Within DFT (PBEsol), h-tungsten trioxide in No. 191 (+2% (11-20) biaxial strain, out-of-plane dimension fixed) is found to have an E_strained − E_unstrained of 17.95 meV atom⁻¹ and an average in-plane stress (tensile positive) of 9.517 GPa.
Within DFT (PBEsol), Mg2V2O7 in P-1 (-1% uniaxial strain along [010]) is found to have an E_strained − E_unstrained of 0.404 meV atom⁻¹ and a uniaxial tensile stress (negative in compression) of -1.010 GPa.
triclinic AsGePSnZn in No. 1 (-1% equibiaxial strain in (001)) was studied in PET-OMAD-S (machine-learned potential), where its E_strained − E_unstrained equals 1.568 meV atom⁻¹ and its average in-plane stress (tensile positive) equals -1.149 GPa.
Within SevenNet-0 (machine-learned potential), tetragonal tristrontium aluminate in No. 139 (-1.2% equibiaxial strain in (100)) is found to have an E_strained − E_unstrained of 2.067 meV atom⁻¹ and an average in-plane stress (tensile positive) of -2.120 GPa.
rhombohedral AuGa₃Zr₂ in No. 166 (+2.4% (11-20) biaxial strain, out-of-plane dimension fixed) was studied in DFT (r2SCAN) (remark: doubtful), where its E_strained − E_unstrained equals 18.58 meV atom⁻¹.
trigonal BGa₄In₃Sb₈ in No. 156 (uniaxially strained by -2.4% along [11-20]) was studied in DFT (r2SCAN), where its E_strained − E_unstrained equals 4.032 meV atom⁻¹ and its uniaxial tensile stress (negative in compression) equals -1.864 GPa.
tetragonal CoNiPt₄ in No. 129 (sheared by +3% between the [110] and [001] axes) was studied in EAM (force field), where its E_strained − E_unstrained equals 3.538 meV atom⁻¹ and its shear stress component equals 2.788 GPa.
orthorhombic Cd₂Cs₂KMg₂RbSb₄ in No. 42 (uniaxial ε_[100] = +2.4%, ε_⊥ = 0) was studied in DFT (PBEsol), where its E_strained − E_unstrained equals 2.914 meV atom⁻¹ and its uniaxial tensile stress (negative in compression) equals 1.109 GPa.
Within PET-OMat-S (machine-learned potential), Pd2AuAgSn4 in P-3m1 (+1.5% uniaxial strain along [0001]) is found to have an E_strained − E_unstrained of 0.714 meV atom⁻¹ and a uniaxial tensile stress (negative in compression) of 0.588 GPa.
Within PET-OMAD-S+D3(BJ) (machine-learned potential), alpha-PbO2-type tin dioxide (-4.5% (100) biaxial strain, out-of-plane dimension fixed) is found to have an E_strained − E_unstrained of 62.68 meV atom⁻¹ and an average in-plane stress (tensile positive) of -20.40 GPa.
BiZnPTe in R-3m (+1% biaxial strain in the (0001) plane, other dimensions held) was studied in r2SCAN+D3(BJ), where its E_strained − E_unstrained equals 1.796 meV atom⁻¹ and its average in-plane stress (tensile positive) equals 1.143 GPa.
Within DFT (PBEsol), orthorhombic MoNbW₃ in No. 42 (uniaxial ε_[010] = +3%, ε_⊥ = 0) (remark: doubtful) is found to have an E_strained − E_unstrained of 18.27 meV atom⁻¹.
AgH2OCl in Pmma (+1% biaxial strain in the (001) plane) was studied in PET-MAD-S 1.6 (machine-learned potential), where its E_strained − E_unstrained equals 0.261 meV atom⁻¹ and its average in-plane stress (tensile positive) equals 0.292 GPa.
Within PET-MAD-S 1.6 (machine-learned potential), tetragonal CoSn₄ in No. 125 (+1% equibiaxial strain in (001)) is found to have an E_strained − E_unstrained of 2.428 meV atom⁻¹ and an average in-plane stress (tensile positive) of 1.570 GPa.
In9GaPb2 in P4/mmm (+1.5% biaxial strain in the (010) plane) was studied in BEEF-vdW (remark: doubtful), where its E_strained − E_unstrained equals 2.721 meV atom⁻¹.
cubic AtBa₂NaO₆ in No. 225 (uniaxially strained by -1.2% along [001]) was studied in PET-MAD-S 1.6 (machine-learned potential), where its E_strained − E_unstrained equals 0.970 meV atom⁻¹ and its uniaxial tensile stress (negative in compression) equals -1.803 GPa.
Within PET-OMat-S (machine-learned potential), Cd4ZnHgSe5Te in Cm (+3% uniaxial strain along [001], other dimensions held) is found to have an E_strained − E_unstrained of 5.197 meV atom⁻¹ and a uniaxial tensile stress (negative in compression) of 1.819 GPa.
cubic Co₂Ta in No. 227 (uniaxially strained by -1.5% along [111]) was studied in EAM (force field), where its E_strained − E_unstrained equals 2.024 meV atom⁻¹ and its uniaxial tensile stress (negative in compression) equals -3.333 GPa.
hexagonal molybdenum digermanide in No. 180 (+1.5% (0001) biaxial strain, out-of-plane dimension fixed) was studied in PET-OMAD-S (machine-learned potential), where its E_strained − E_unstrained equals 7.568 meV atom⁻¹ and its average in-plane stress (tensile positive) equals 5.260 GPa.
In3Ga4AlAs8 in Pm (+2% biaxial strain in the (010) plane) was studied in OFR2, where its E_strained − E_unstrained equals 6.918 meV atom⁻¹ and its average in-plane stress (tensile positive) equals 2.492 GPa.
Within MACE-MPA-0+D3(BJ) (machine-learned potential), tetragonal MnNa₂Se₄Si in No. 81 (+1% (100) biaxial strain, out-of-plane dimension fixed) (remark: doubtful: the cells may differ in a second way, such as a distortion that only some of them made, so their differences needn't come from the stated change) is found to have an E_strained − E_unstrained of -3.318 meV atom⁻¹ and an average in-plane stress (tensile positive) of 1.314 GPa.
rhombohedral Ga₅Ni₂RhRu₂ in No. 166 (uniaxially strained by -1% along [0001]) was studied in PET-OMat-S (machine-learned potential), where its E_strained − E_unstrained equals 0.827 meV atom⁻¹ and its uniaxial tensile stress (negative in compression) equals -2.017 GPa.
Within PET-OMAD-S (machine-learned potential), monoclinic Cd₃MgSe₅TeZn₂ in No. 8 (sheared by +2.25% between the [100] and [010] axes) is found to have an E_strained − E_unstrained of 0.564 meV atom⁻¹ and a shear stress component of 0.290 GPa.
monoclinic AgAuK₂P₂Rb₂ in No. 6 (+1.5% (010) biaxial strain, out-of-plane dimension fixed) was studied in DFT (r2SCAN), where its E_strained − E_unstrained equals 2.295 meV atom⁻¹ and its average in-plane stress (tensile positive) equals 0.824 GPa.
B20 ruthenium monosilicide (-0.75% equibiaxial strain in (111)) was studied in DFT (PBEsol), where its E_strained − E_unstrained equals 2.170 meV atom⁻¹ and its average in-plane stress (tensile positive) equals -3.636 GPa.
hexagonal diamond silicon (sheared by +0.75% between the [0001] and [1-100] axes) was studied in DFT-LDA, where its E_strained − E_unstrained equals 0.168 meV atom⁻¹ and its shear stress component equals 0.367 GPa.
Within PET-OMat-S (machine-learned potential), monoclinic Al₄CoCu₄Ni in No. 8 (uniaxially strained by +0.5% along [001]) is found to have an E_strained − E_unstrained of 0.107 meV atom⁻¹ and a uniaxial tensile stress (negative in compression) of 0.511 GPa.
Within PET-OMat-S (machine-learned potential), monoclinic Cr₂Mn in No. 12 (+1.5% equibiaxial strain in (010)) is found to have an E_strained − E_unstrained of 5.360 meV atom⁻¹ and an average in-plane stress (tensile positive) of 4.841 GPa.
Within DFT (r2SCAN), monoclinic As₅Ga₆P in No. 8 (-1% equibiaxial strain in (010)) is found to have an E_strained − E_unstrained of 2.521 meV atom⁻¹ and an average in-plane stress (tensile positive) of -1.704 GPa.
hexagonal CoIn₈ in No. 189 (-0.75% equibiaxial strain in (0001)) was studied in DFT (r2SCAN) (remark: doubtful), where its E_strained − E_unstrained equals 0.754 meV atom⁻¹.
Within DFT (PBEsol), tetragonal CoPtTi₆ in No. 139 (+1% equibiaxial strain in (001)) is found to have an E_strained − E_unstrained of 1.932 meV atom⁻¹ and an average in-plane stress (tensile positive) of 1.996 GPa.
Within PET-OMat-S (machine-learned potential), orthorhombic AsP₃Pd₂Sr in No. 44 (-1.6% equibiaxial strain in (010)) is found to have an E_strained − E_unstrained of 4.933 meV atom⁻¹ and an average in-plane stress (tensile positive) of -2.545 GPa.